## Ag2SbTe (Amm2, no. 38)
r²SCAN results
4d-projected local density of states at the Fermi level per eV per silver atom: 0.060
5s-projected local density of states at the Fermi level per eV per antimony atom: 0.039
5p-projected local density of states at the Fermi level per eV per antimony atom: 0.49
5s-projected local density of states at the Fermi level per eV per tellurium atom: 0.021
5p-projected local density of states at the Fermi level per eV per tellurium atom: 0.55

## Cu2MgMn4(PO4)6 (P1)
r²SCAN+U results
shear modulus: 40.0 GPa
Young's modulus (Y): 104 GPa
Poisson coefficient: 0.31
ρ_calc: 3.55 g cm⁻³
bulk modulus under hydrostatic loading: 83.4 GPa
universal anisotropic index: 1.2

## Nb14WFe (Cmmm)
r²SCAN results
ΔHf: 0.02 eV atom⁻¹

## K2SbF5 (potassium pentafluoroantimonate) (Cmcm, no. 63)
r²SCAN results
nearest-neighbour bond length d(Sb–F): 1.96 Å
nearest-neighbour bond length d(K–F): 2.59 Å

## Y2HfIr4Ga3 (P-4m2, no. 115)
r²SCAN results
bare intraband plasma frequency ħω_p: 3.16 eV
minimum principal-axis bare plasma energy ħω_p,min: 2.13 eV
lowest plasmon excitation energy: 14.76 eV
total solar absorptance of an opaque surface: 47 %
daylight transmittance of a 10 nm film: 28 %
width of the photon-energy range with hyperbolic dispersion: 0.00 eV

## WMnAl2 (P4mm, no. 99)
r²SCAN results
optical absorption per unit volume of a small spherical particle in water between 400 and 700 nm: 6.0 μm²/μm³
optical absorption per unit volume of a small spherical particle in water between 700 and 1350 nm: 1.3 μm²/μm³

## Ag3OF (P21/c)
r²SCAN results
O-site Vzz: -4.43 ×10²¹ V/m²
O-site field-gradient asymmetry parameter: 0.34
magnitude of CQ(O): 2.74 MHz
highest pure quadrupole resonance frequency of oxygen: 0.804 MHz
F-site Vzz: -4.06 ×10²¹ V/m²
F-site field-gradient asymmetry parameter: 0.88

## SrSb (P-62m)
r²SCAN+rVV10 results
volume per atom: 37.1 Å^3/atom

## Sr2MnMoO6 (I4/m, no. 87)
r²SCAN+U results
valence-band separation Ev1 − Ev2 within the VBM spin channel: 0.00 eV

## MnPtZn2 (Fm-3m, no. 225)
r²SCAN results
imaginary dielectric function ε2 (interband only) at 0.5 eV: 27
imaginary dielectric function ε2 (interband only) at 0.75 eV: 18
imaginary dielectric function ε2 (interband only) at 1 eV: 8.4
imaginary dielectric function ε2 (interband only) at 1.25 eV: 8.0
imaginary dielectric function ε2 (interband only) at 1.5 eV: 8.6
imaginary dielectric function ε2 (interband only) at 2 eV: 9.6

## Ru5PdAl6 (Immm, no. 71)
r²SCAN results
optical absorption per unit volume of a small spherical particle in water between 400 and 700 nm: 19 μm²/μm³
optical absorption per unit volume of a small spherical particle in water between 700 and 1350 nm: 10 μm²/μm³

## Pr3Si2S8Cl (C2/c, no. 15)
HSE results
remark: 4f levels left out
calculated Eg (direct): 3.77 eV

## Zr3Ru4Zn (R-3m, no. 166)
r²SCAN results
elastic stiffness C11: 304 GPa
elastic stiffness C12: 135 GPa
elastic stiffness C13: 137 GPa
elastic stiffness C33: 306 GPa
elastic stiffness C44: 77.4 GPa
elastic stiffness C14: 6.0 GPa

## La2RhPd (Amm2, no. 38)
r²SCAN results
Rh-site Vzz: -2.18 ×10²¹ V/m²
Rh-site field-gradient asymmetry parameter: 0.69
Pd-site Vzz: 6.81 ×10²¹ V/m²
Pd-site field-gradient asymmetry parameter: 0.06
magnitude of CQ(Pd): 109 MHz
highest pure quadrupole resonance frequency of palladium: 32.6 MHz

## CaCu3Ga2Nb2O12 (Pn-3, no. 201)
r²SCAN results
calculated Eg (direct): 1.53 eV

## KLi2YI6 (R3, no. 146)
r²SCAN+rVV10 results
volume per atom: 36.8 Å^3/atom